Formula	Symmetry	Method	Formation energy per atom [eV atom⁻¹]
cubic SiPb	F-43m, #216	SevenNet-l3i5 (machine-learned potential)	0.53
RbLaAl2As2	Pm	PBE+D4	-0.39
CdMg2O3	P3m1	DFT (PBE)	-2.05
monoclinic CoIrAl5	Cm, #8	MACE-MPA-0 (machine-learned potential)	-0.36